InAsTe₃ [P2₁/m] / DFT-r2SCAN / volume 31 Å³ per atom
α-GeSe, temperature: 300, carriers: holes, doping: 19 / r²SCAN's bands with HSE06's correction to the gap (with spin-orbit coupling) / calculated band gap with spin-orbit coupling 1.33 eV [experimental value: band gap 1.16 eV (orthorhombic)]
ordered Cd₀.₈Zn₀.₂Te [R3m] / DFT-HSE06 / net magnetic moment 0.0 μB per atom
DyNiSi₂(131) surface [Cmcm] / RPBE / adsorption energy of H by RPBE -0.14 eV / adsorption energy of CO by RPBE -1.40 eV / adsorption energy of H less that of CO by RPBE 1.26 eV
tetragonal perovskite NaTaO₃ / DFT-HSE06 / calculated band gap 3.8 eV [experimental value: NaTaO3 (perovskite, Pnma): band gap 4.0 eV (powder, solid-state synthesis at 850 °C)]
Cs₂RbYF₆(111) surface [Fm3̄m] / DFT-r2SCAN (remark: perhaps lowered by a distortion) / surface energy 0.3 J/m²
AgZn₂InPo₄ [I4̄2m] / r²SCAN+rVV10 / share of the equilibrium shape on {001} 6.8 %
ThNiSi₂ [Cmcm] / DFT-r2SCAN / volume 17 Å³ per atom
CoZn₃ [I4/mmm] / DFT-r2SCAN / volume 12 Å³ per atom
Nd₅Te₇ [C2/m] / DFT-r2SCAN / bulk modulus 49 GPa
Zn₃Mn₉O₁₆(001) surface [P4̄m2] / DFT-r2SCAN / surface energy 0.8 J/m²
ordered Zr₀.₅Ti₀.₅N(110) surface [P4/mmm] / DFT-r2SCAN / adsorption energy of whole NH3 in r2SCAN -0.85 eV